Computed values

revTPSS run on Hf4ZrBN4 [I4/m] finished: mean density of states in a window of roughly ±0.2 eV centred on E_F = 0.248 states/eV per atom
PBEsol run on K2NiF4-type distrontium titanate, +0.5% biaxial strain in the (001) plane finished: lattice parameter a = 3.895 Å, unit-cell parameter c = 12.48 Å, density = 5.035 g/cm^3, mean nearest-neighbour (NN) spacing = 2.101 Å, minimum distance from Ti to its nearest neighbors = 1.948 Å, longest Ti–neighbour distance in the first coordination sphere = 1.978 Å [experiment: unstrained Sr2TiO4 (I4/mmm): density = 4.7 g/cm³; unstrained Sr2TiO4 (K2NiF4 type, I4/mmm): a = 3.886, c = 12.597 Å]
PBEsol run on AuCu3Sn6 [R-3m] (remark: without LO-TO splitting) finished: highest optical phonon frequency at Γ = 178 cm^-1
r2SCAN run on HgLaSSb [R-3m], -3.6% biaxial strain in the (0001) plane finished: calculated electronic band gap = 0.21 eV
PET-OMAD-S+D3(BJ) (machine-learned potential) run on F6NO2V [Cmmm] finished: volume per atom = 12.9 Å³/atom
PBEsol run on Al2NiY [Cmcm] finished: lattice parameter a = 4.019 Å, lattice constant b = 10.14 Å, unit-cell parameter c = 6.813 Å, density = 4.821 g/cm^3, mean nearest-neighbour (NN) spacing = 2.529 Å
r2SCAN run on orthorhombic perovskite CaO3V, at 8 GPa finished: mean density of states in a window of roughly ±0.4 eV centred on E_F = 0.357 states/eV per atom, spin polarization around the Fermi energy = 88.12 %, largest local spin magnetic moment μ_spin = 1.009 μ_B
r2SCAN run on NTi2Zn [R-3m], +2.4% uniaxial strain along [1-100] finished: calculated electronic band gap = 0.00 eV
PBEsol run on PdAu2 [C2/m], -3.6% uniaxial strain along [010], other dimensions held (remark: doubtful) finished: strain energy per atom = 15.21 meV/atom
PBEsol run on Cu6MnNi5 [Immm] finished: volume per atom = 11.0 Å³/atom
EAM (force field) run on Mo4Ta2W3 [P-3m1] finished: volume per atom = 16.2 Å³/atom
BLYP run on As4CaCd5 [P-3m1], on the lattice of CaMg5As4 finished: mean density of states in a window of roughly ±0.2 eV centred on E_F = 0.162 states/eV per atom